According to r²SCAN, an O atom (bonded to 2 In and 2 Zn; 3.58 Å from the defect) at interstitial H (charge -1; as a hydroxyl; nearest metals Ga at 2.3 Å, Ga at 2.4 Å, In at 2.8 Å, In at 2.8 Å and Zn at 2.9 Å) in amorphous In-Ga-Zn oxide (In:Ga:Zn = 1:1:2) (remark: such values missed their lab check; a learned potential made the glass; it may ionize in a larger cell; metals trap two of the electrons, and in HSE06 such forms are almost never as stable as charge +1; includes a lasting rearrangement of the glass) has a ¹⁷O QCC (C_Q) of 2.27 MHz and a quadrupole asymmetry parameter η of 0.37.
According to HSE06 on r2SCAN geometries, an O atom (bonded to 1 In and 2 Ga at 1.83 to 2.12 Å) in non-crystalline In-Ga oxide of metal composition In:Ga = 1:5 (non-defective cell, melt-quench realization 6) (remark: such values missed their lab check; a learned potential made the glass) has a ¹⁷O QCC (C_Q) of 4.61 MHz.
According to r²SCAN, an O atom (bonded to 3 Ga; to 4 Ga without the defect; 1.68 Å from the defect) at an O vacancy (charge +2; the missing O was bonded to 3 Ga; nearest metals Ga at 1.9 Å, Ga at 2.2 Å, Ga at 2.6 Å, In at 2.8 Å and Ga at 3.1 Å) in non-crystalline In-Ga oxide of metal composition In:Ga = 1:2 (remark: such values missed their lab check; a learned potential made the glass; includes a lasting rearrangement of the glass) has a ¹⁷O QCC (C_Q) of 5.94 MHz and a quadrupole asymmetry parameter η of 0.23.
At the HSE06 on r2SCAN geometries level, an O atom (bonded to 2 Ga and 1 Zn; 2.94 Å from the defect) at an O vacancy holding one H (charge -1; as H on metal; the missing O was bonded to 3 In and 1 Ga; nearest metals Ga at 2.0 Å, In at 2.3 Å, In at 2.3 Å, In at 2.4 Å and Ga at 2.8 Å) in amorphous 2:3:1 indium-gallium-zinc oxide (remark: such values missed their lab check; a learned potential made the glass; it may ionize in a larger cell; metals trap two of the electrons, and in HSE06 such forms are almost never as stable as charge +1; includes a lasting rearrangement of the glass) shows a ¹⁷O QCC (C_Q) of 5.96 MHz.
At the HSE06 on r2SCAN geometries level, an O atom (bonded to 1 In and 2 Zn; 3.46 Å from the defect) at an O vacancy with one H 2.7 Å away (charge -1; as H on metal; the missing O was bonded to 2 In and 2 Zn; the metals nearest to the vacant site are In at 1.7 Å, Zn at 1.9 Å, In at 2.0 Å, Zn at 2.7 Å and Ga at 3.6 Å) in amorphous 5:1:6 indium-gallium-zinc oxide (remark: such values missed their lab check; a learned potential made the glass; it may ionize in a larger cell; metals trap two of the electrons, and in HSE06 such forms are almost never as stable as charge +1) shows a ¹⁷O QCC (C_Q) of 3.09 MHz.
According to HSE06 on r2SCAN geometries, an O atom (bonded to 3 In and 1 Ga; 2.66 Å from the defect) at an O vacancy with one H 2.8 Å away (charge -1; as H on metal; the missing O was bonded to 3 In; the metals nearest to the vacant site are In at 1.6 Å, In at 1.8 Å, In at 2.3 Å, In at 3.2 Å and Ga at 3.6 Å) in amorphous In-Ga-Zn oxide (In:Ga:Zn = 3:1:1) (remark: such values missed their lab check; a learned potential made the glass; it may ionize in a larger cell; metals trap two of the electrons, and in HSE06 such forms are almost never as stable as charge +1) has a ¹⁷O QCC (C_Q) of 2.65 MHz.
According to HSE06 on r2SCAN geometries, an O atom (bonded to 2 In and 1 Ga; 3.26 Å from the defect) at an O vacancy holding one H (charge +1; as H on metal; the missing O was bonded to 2 In and 1 Ga; nearest metals Ga at 1.7 Å, In at 2.2 Å, In at 2.3 Å, In at 3.6 Å and In at 3.7 Å) in amorphous In-Ga oxide (In:Ga = 1:1) (remark: such values missed their lab check; a learned potential made the glass) has a ¹⁷O QCC (C_Q) of 3.84 MHz.
According to HSE06 on r2SCAN geometries, an O atom (neighbours Ga at 1.94 Å (which has 4 O), Zn at 1.96 Å (4 O), Zn at 1.97 Å (4 O), Zn at 2.01 Å (3 O); 2.57 Å from the defect) at an O vacancy (charge +2; the missing O was bonded to 4 Zn; nearest metals Zn at 2.4 Å, Zn at 2.8 Å, Zn at 3.0 Å, Zn at 3.1 Å and Ga at 3.6 Å) in amorphous 1:3:6 indium-gallium-zinc oxide (remark: such values missed their lab check; a learned potential made the glass; includes a lasting rearrangement of the glass) has a ¹⁷O QCC (C_Q) of 3.46 MHz and a quadrupole asymmetry parameter η of 0.62.
According to r²SCAN, an O atom (bonded to 1 In and 2 Zn; 3.07 Å from the defect) at an O vacancy holding one H (charge -1; as H on metal; the missing O was bonded to 1 In and 2 Zn; nearest metals Zn at 1.7 Å, In at 1.9 Å, Zn at 2.0 Å, Zn at 3.1 Å and Zn at 3.4 Å) in non-crystalline In-Zn oxide of metal composition In:Zn = 1:1 (remark: such values missed their lab check; a learned potential made the glass; it may ionize in a larger cell; metals trap two of the electrons, and in HSE06 such forms are almost never as stable as charge +1) has a ¹⁷O QCC (C_Q) of 4.82 MHz and a quadrupole asymmetry parameter η of 0.52.
According to LAK on r2SCAN geometries, an O atom (bonded to 3 In and 1 Ga; 2.84 Å from the defect) at interstitial H (charge -1; as H on metal; nearest metals Zn at 1.8 Å, In at 1.8 Å, Zn at 3.2 Å, Ga at 3.4 Å and Ga at 3.7 Å) in amorphous 4:1:1 indium-gallium-zinc oxide (remark: such values missed their lab check; a learned potential made the glass; usually not the lowest form at this charge; includes a lasting rearrangement of the glass; the sign means little, as η is near 1) has a ¹⁷O QCC (C_Q) of -2.69 MHz.
At the LAK on r2SCAN geometries level, an O atom (bonded to 4 Zn; 2.57 Å from the defect) at an O vacancy holding two H (charge 0; as two H on metals; the missing O was bonded to 4 Zn; nearest metals Zn at 2.0 Å, Zn at 2.1 Å, Zn at 2.4 Å, Zn at 2.8 Å and Zn at 2.9 Å) in non-crystalline Ga-Zn oxide of metal composition Ga:Zn = 1:5 (remark: such values missed their lab check; a learned potential made the glass; includes a lasting rearrangement of the glass) shows a ¹⁷O QCC (C_Q) of 2.27 MHz.
At the r²SCAN level, an O atom (bonded to 2 Ga and 1 Zn at 1.83 to 1.93 Å) in non-crystalline Ga-Zn oxide of metal composition Ga:Zn = 5:1 (non-defective cell, melt-quench realization 4) (remark: such values missed their lab check; a learned potential made the glass) shows a ¹⁷O QCC (C_Q) of 4.82 MHz and a quadrupole asymmetry parameter η of 0.84.
At the r²SCAN level, an O atom (bonded to 2 In and 1 Ga at 2.01 to 2.11 Å) in non-crystalline In-Ga oxide of metal composition In:Ga = 2:1 (non-defective cell, melt-quench realization 3) (remark: such values missed their lab check; a learned potential made the glass) shows a ¹⁷O QCC (C_Q) of 3.51 MHz and a quadrupole asymmetry parameter η of 0.84.
At the HSE06 on r2SCAN geometries level, an O atom (neighbours Ga at 1.90 Å (which has 4 O), Ga at 1.94 Å (4 O), Zn at 2.00 Å (4 O); 1.95 Å from the defect) at an O vacancy (charge +2; the missing O was bonded to 2 Ga and 1 Zn; nearest metals Zn at 1.8 Å, Ga at 2.1 Å, Ga at 2.6 Å, Zn at 3.0 Å and Ga at 3.3 Å) in non-crystalline Ga-Zn oxide of metal composition Ga:Zn = 2:1 (remark: such values missed their lab check; a learned potential made the glass) shows a ¹⁷O QCC (C_Q) of 5.32 MHz and a quadrupole asymmetry parameter η of 0.76.
At the HSE06 on r2SCAN geometries level, an O atom (bonded to 1 Ga and 2 Zn; 3.68 Å from the defect) at an O vacancy holding one H (charge -1; as H on metal; the missing O was bonded to 1 Ga and 3 Zn; nearest metals Zn at 1.7 Å, Ga at 1.7 Å, Zn at 1.8 Å, Zn at 2.1 Å and Zn at 3.7 Å) in non-crystalline Ga-Zn oxide of metal composition Ga:Zn = 1:1 (remark: such values missed their lab check; a learned potential made the glass; it may ionize in a larger cell; metals trap two of the electrons; the sign means little, as η is near 1) shows a ¹⁷O QCC (C_Q) of 4.08 MHz.
At the r²SCAN level, an O atom (bonded to 2 In and 1 Ga at 1.85 to 2.23 Å) in amorphous 3:2:1 indium-gallium-zinc oxide (non-defective cell, melt-quench realization 3) (remark: such values missed their lab check; a learned potential made the glass) shows a ¹⁷O QCC (C_Q) of 4.87 MHz and a quadrupole asymmetry parameter η of 0.24.
At the LAK on r2SCAN geometries level, an O atom (bonded to 1 Ga and 2 Zn; 3.81 Å from the defect) at interstitial H (charge -1; as H on metal; nearest metals Zn at 1.6 Å, Zn at 1.7 Å, Ga at 2.5 Å, Zn at 2.9 Å and Zn at 2.9 Å) in non-crystalline Ga-Zn oxide of metal composition Ga:Zn = 1:2 (remark: such values missed their lab check; a learned potential made the glass; usually not the lowest form at this charge; includes a lasting rearrangement of the glass) shows a ¹⁷O QCC (C_Q) of 4.43 MHz.
At the HSE06 on r2SCAN geometries level, an O atom (bonded to 3 Ga and 1 Zn; 2.67 Å from the defect) at an O vacancy with one H 3.9 Å away (charge -1; as H on metal; the missing O was bonded to 1 Ga and 3 Zn; the metals nearest to the vacant site are Ga at 1.6 Å, Zn at 1.6 Å, Ga at 2.0 Å, Ga at 3.2 Å and Ga at 3.3 Å) in amorphous In-Ga-Zn oxide (In:Ga:Zn = 1:3:2) (remark: such values missed their lab check; a learned potential made the glass; it may ionize in a larger cell; metals trap two of the electrons, and in HSE06 such forms are almost never as stable as charge +1) shows a ¹⁷O QCC (C_Q) of -2.35 MHz.
According to r²SCAN, an O atom (bonded to 4 Zn at 1.93 to 2.49 Å) in non-crystalline In-Zn oxide of metal composition In:Zn = 1:5 (non-defective cell, melt-quench realization 3) (remark: such values missed their lab check; a learned potential made the glass) has a ¹⁷O QCC (C_Q) of 3.43 MHz and a quadrupole asymmetry parameter η of 0.29.
At the r²SCAN level, an O atom (bonded to 1 In and 3 Zn; to 2 In and 2 Zn without the defect; 2.45 Å from the defect) at an O vacancy holding two H (charge +2; as one H on metal and a hydroxyl; the missing O was bonded to 1 In and 3 Zn; nearest metals Zn at 1.9 Å, Zn at 2.0 Å, In at 2.2 Å, Zn at 2.2 Å and Zn at 2.8 Å) in non-crystalline In-Zn oxide of metal composition In:Zn = 1:2 (remark: such values missed their lab check; a learned potential made the glass) shows a ¹⁷O QCC (C_Q) of -2.32 MHz and a quadrupole asymmetry parameter η of 0.53.
According to r²SCAN, an O atom (bonded to 1 In, 1 Ga and 1 Zn; 2.61 Å from the defect) at interstitial H (charge -1; as a hydroxyl; nearest metals Ga at 2.3 Å, Zn at 2.4 Å, Zn at 2.5 Å, Zn at 2.6 Å and In at 2.6 Å) in amorphous InGaZnO4 (cooled at 3 K/ps) (remark: such values missed their lab check; a learned potential made the glass; it may ionize in a larger cell; metals trap two of the electrons, and in HSE06 such forms are almost never as stable as charge +1) has a ¹⁷O QCC (C_Q) of 3.93 MHz and a quadrupole asymmetry parameter η of 0.75.
At the r²SCAN level, an O atom (bonded to 2 In and 1 Ga; 2.51 Å from the defect) at interstitial H (charge -1; as a hydroxyl; nearest metals In at 2.5 Å, Ga at 2.7 Å, In at 2.8 Å, In at 2.8 Å and In at 3.1 Å) in non-crystalline In-Ga oxide of metal composition In:Ga = 3:1 (remark: such values missed their lab check; a learned potential made the glass; metals trap two of the electrons, and in HSE06 such forms are almost never as stable as charge +1) shows a ¹⁷O QCC (C_Q) of 6.02 MHz and a quadrupole asymmetry parameter η of 0.10.
According to LAK on r2SCAN geometries, an O atom (bonded to 1 In, 1 Ga and 1 Zn; 2.88 Å from the defect) at interstitial H (charge -1; as H on metal; nearest metals Ga at 1.6 Å, In at 1.9 Å, Zn at 2.7 Å, Zn at 3.0 Å and Ga at 3.2 Å) in amorphous 2:1:3 indium-gallium-zinc oxide (remark: such values missed their lab check; a learned potential made the glass; usually not the lowest form at this charge) has a ¹⁷O QCC (C_Q) of -3.96 MHz.
According to LAK on r2SCAN geometries, an O atom (bonded to 3 Ga; 3.41 Å from the defect) at an O vacancy holding one H (charge +1; as H on metal; the missing O was bonded to 2 Ga and 1 Zn; nearest metals Zn at 1.6 Å, Ga at 1.7 Å, Ga at 3.1 Å, Ga at 3.1 Å and Ga at 3.3 Å) in amorphous 1:4:1 indium-gallium-zinc oxide (remark: such values missed their lab check; a learned potential made the glass) has a ¹⁷O QCC (C_Q) of 4.95 MHz.